monoclinic O2Zr, carbon on the oxygen site paired with germanium on the zirconium site, most stable configuration of each charge state by DFT-HSE06 (remark: not checked against measurements) => E_f(strained) − E_f(unstrained) for q = +2 at E_F = E_VBM, hydrostatic ΔV/V_0 = -1.5% 118 meV, E_f(strained) − E_f(unstrained) for q = +2 at E_F = E_VBM, hydrostatic ΔV/V_0 = +1.5% -149 meV, formation enthalpy change of the defect in charge state +2 with -2% equibiaxial strain in the (001) plane, Fermi energy at the valence-band edge -280 meV, formation enthalpy change of the defect in charge state +2 with +2% equibiaxial strain in the (001) plane, Fermi energy at the valence-band edge -62 meV, change in defect formation energy at -1% strain under uniaxial stress along [100], charge state +2, Fermi level at the VBM -85 meV, change in defect formation energy at +1% strain under uniaxial stress along [100], charge state +2, Fermi level at the VBM 76 meV
bare GaN(10-10), ordered monolayer of the thiol C12H23F3S (R-SH → RS* + H*, R = 12,12,12-trifluorododecyl, H* on a surface anion), 2.43 molecules per nm², 2 per cell by BEEF-vdW on rev-vdW-DF2 geometries (remark: this kind of calculation missed its lab check; such changes were mostly too negative) => work function shift ΔΦ on coating (vacuum-level step, excluding band bending) -0.50 eV